First-principles data

Sn8RhCa4 (Pmm2); r²SCAN; unscreened intraband plasma energy 3.72 eV; unscreened plasma energy (minimum over polarisation directions) 2.12 eV; lowest plasmon energy ħω_pl 12.84 eV; plasmonic FOM (−Re ε/Im ε) at 633 nm 0.90; solar energy absorption of an opaque layer 32 %; luminous transmittance of a 10 nm thick film 32 %
SrPtZn4 (P-6m2); r²SCAN; unscreened intraband plasma energy 5.63 eV; unscreened plasma energy (minimum over polarisation directions) 4.75 eV; lowest plasmon energy ħω_pl 11.38 eV; plasmonic FOM (−Re ε/Im ε) at 633 nm 0.87; solar energy absorption of an opaque layer 29 %; luminous transmittance of a 10 nm thick film 35 %
Zn15Ag2Zr2 (R-3m); r²SCAN; unscreened intraband plasma energy 3.80 eV; unscreened plasma energy (minimum over polarisation directions) 3.75 eV; lowest plasmon energy ħω_pl 12.93 eV; solar energy absorption of an opaque layer 41 %; luminous transmittance of a 10 nm thick film 23 %; spectral width of the hyperbolic regime 0.00 eV
PdNb2Ta (Cmmm); r²SCAN; unscreened intraband plasma energy 5.85 eV; unscreened plasma energy (minimum over polarisation directions) 4.68 eV; lowest plasmon energy ħω_pl 13.02 eV; plasmonic FOM (−Re ε/Im ε) at 633 nm 0.35; solar energy absorption of an opaque layer 33 %; luminous transmittance of a 10 nm thick film 18 %
Ir2Gd2O7 (Fd-3m); r²SCAN; unscreened intraband plasma energy 1.56 eV; lowest plasmon energy ħω_pl 1.27 eV; optical transparency window width ΔE above the plasmon 0.00 eV; solar energy absorption of an opaque layer 77 %; luminous transmittance of a 10 nm thick film 93 %; mean ε2 over 800–2500 nm (interband only, no Drude term) 6.5
PtPd2MgB (P4/mmm); r²SCAN; unscreened intraband plasma energy 4.64 eV; lowest plasmon energy ħω_pl 15.17 eV; plasmonic FOM (−Re ε/Im ε) at 633 nm 0.08; solar energy absorption of an opaque layer 42 %; luminous transmittance of a 10 nm thick film 21 %; spectral width of the hyperbolic regime 0.00 eV
Cu5Pt2Pd2 (P-1); r²SCAN; unscreened intraband plasma energy 4.84 eV; unscreened plasma energy (minimum over polarisation directions) 3.86 eV; plasmonic FOM (−Re ε/Im ε) at 633 nm 0.48; solar energy absorption of an opaque layer 33 %; luminous transmittance of a 10 nm thick film 23 %; spectral width of the hyperbolic regime 0.00 eV
CuZr4O2 (Cmcm); r²SCAN; unscreened intraband plasma energy 3.34 eV; unscreened plasma energy (minimum over polarisation directions) 2.74 eV; lowest plasmon energy ħω_pl 14.84 eV; solar energy absorption of an opaque layer 43 %; luminous transmittance of a 10 nm thick film 22 %; spectral width of the hyperbolic regime 0.00 eV
Zn3AuNi2Zr2Hf (Amm2); r²SCAN; unscreened intraband plasma energy 3.55 eV; unscreened plasma energy (minimum over polarisation directions) 2.41 eV; lowest plasmon energy ħω_pl 14.07 eV; solar energy absorption of an opaque layer 43 %; luminous transmittance of a 10 nm thick film 16 %; spectral width of the hyperbolic regime 0.00 eV
SnAg3Y2Se6 (C2/m); r²SCAN; unscreened intraband plasma energy 1.84 eV; unscreened plasma energy (minimum over polarisation directions) 1.33 eV; lowest plasmon energy ħω_pl 14.99 eV; interband transition threshold 0.50 eV; solar energy absorption of an opaque layer 70 %; luminous transmittance of a 10 nm thick film 56 %
InLa2SrO (P4/mmm); r2SCAN+rVV10; unscreened intraband plasma energy 2.96 eV; unscreened plasma energy (minimum over polarisation directions) 2.42 eV; lowest plasmon energy ħω_pl 11.94 eV; plasmonic FOM (−Re ε/Im ε) at 633 nm 0.28; solar energy absorption of an opaque layer 46 %; luminous transmittance of a 10 nm thick film 32 %
GaZn2Mg3 (Cmmm); r²SCAN; unscreened intraband plasma energy 8.86 eV; unscreened plasma energy (minimum over polarisation directions) 8.57 eV; lowest plasmon energy ħω_pl 12.42 eV; plasmonic FOM (−Re ε/Im ε) at 633 nm 2.6; solar energy absorption of an opaque layer 14 %; luminous transmittance of a 10 nm thick film 25 %
ZnNi4La2Ge3 (P-4m2); r²SCAN; unscreened intraband plasma energy 3.83 eV; unscreened plasma energy (minimum over polarisation directions) 3.06 eV; lowest plasmon energy ħω_pl 14.63 eV; plasmonic FOM (−Re ε/Im ε) at 633 nm 0.27; solar energy absorption of an opaque layer 42 %; luminous transmittance of a 10 nm thick film 33 %
Rh6Zn5Al (Cmmm); r²SCAN; unscreened intraband plasma energy 6.55 eV; unscreened plasma energy (minimum over polarisation directions) 6.41 eV; lowest plasmon energy ħω_pl 16.20 eV; plasmonic FOM (−Re ε/Im ε) at 633 nm 0.04; solar energy absorption of an opaque layer 37 %; luminous transmittance of a 10 nm thick film 32 %
PtIr2Ni (Pmm2); r²SCAN; unscreened intraband plasma energy 5.87 eV; unscreened plasma energy (minimum over polarisation directions) 5.10 eV; plasmonic FOM (−Re ε/Im ε) at 633 nm 0.77; solar energy absorption of an opaque layer 22 %; luminous transmittance of a 10 nm thick film 11 %; spectral width of the hyperbolic regime 0.00 eV
U2N3 (P-3m1); r²SCAN; unscreened intraband plasma energy 1.23 eV; unscreened plasma energy (minimum over polarisation directions) 1.16 eV; lowest plasmon energy ħω_pl 14.91 eV; solar energy absorption of an opaque layer 64 %; luminous transmittance of a 10 nm thick film 50 %; spectral width of the hyperbolic regime 0.00 eV
Co2CaB2 (I4/mmm); r²SCAN; unscreened intraband plasma energy 2.17 eV; unscreened plasma energy (minimum over polarisation directions) 1.70 eV; lowest plasmon energy ħω_pl 15.14 eV; solar energy absorption of an opaque layer 53 %; luminous transmittance of a 10 nm thick film 44 %; spectral width of the hyperbolic regime 0.00 eV
Ni3Ge (I4/mmm); r²SCAN; unscreened intraband plasma energy 5.28 eV; unscreened plasma energy (minimum over polarisation directions) 4.49 eV; lowest plasmon energy ħω_pl 18.80 eV; plasmonic FOM (−Re ε/Im ε) at 633 nm 0.52; solar energy absorption of an opaque layer 36 %; luminous transmittance of a 10 nm thick film 29 %
Al4Pd2Rh (Cmmm); r²SCAN; unscreened intraband plasma energy 5.49 eV; unscreened plasma energy (minimum over polarisation directions) 4.98 eV; lowest plasmon energy ħω_pl 17.87 eV; plasmonic FOM (−Re ε/Im ε) at 633 nm 0.51; solar energy absorption of an opaque layer 38 %; luminous transmittance of a 10 nm thick film 37 %
ScPd6In8 (R-3); r²SCAN; unscreened intraband plasma energy 4.12 eV; lowest plasmon energy ħω_pl 12.10 eV; solar energy absorption of an opaque layer 40 %; luminous transmittance of a 10 nm thick film 17 %; spectral width of the hyperbolic regime 0.00 eV; mean ε2 over 800–2500 nm (interband only, no Drude term) 29
Ni3Zn2Al (P4/mmm); r²SCAN; unscreened intraband plasma energy 6.01 eV; unscreened plasma energy (minimum over polarisation directions) 5.20 eV; lowest plasmon energy ħω_pl 15.91 eV; plasmonic FOM (−Re ε/Im ε) at 633 nm 0.56; solar energy absorption of an opaque layer 37 %; luminous transmittance of a 10 nm thick film 39 %
Sc5AuSe4 (I4/m); r²SCAN; unscreened intraband plasma energy 2.00 eV; unscreened plasma energy (minimum over polarisation directions) 1.55 eV; lowest plasmon energy ħω_pl 11.35 eV; plasmonic FOM (−Re ε/Im ε) at 633 nm 0.22; solar energy absorption of an opaque layer 50 %; luminous transmittance of a 10 nm thick film 45 %
Pt15Mg4Y (P4/mmm); r²SCAN; unscreened intraband plasma energy 4.83 eV; unscreened plasma energy (minimum over polarisation directions) 3.94 eV; plasmonic FOM (−Re ε/Im ε) at 633 nm 0.02; solar energy absorption of an opaque layer 33 %; luminous transmittance of a 10 nm thick film 15 %; spectral width of the hyperbolic regime 0.00 eV
Ga3PdLa3Ge2 (P-62m); r²SCAN; unscreened intraband plasma energy 2.95 eV; unscreened plasma energy (minimum over polarisation directions) 2.81 eV; lowest plasmon energy ħω_pl 13.72 eV; solar energy absorption of an opaque layer 44 %; luminous transmittance of a 10 nm thick film 18 %; spectral width of the hyperbolic regime 0.00 eV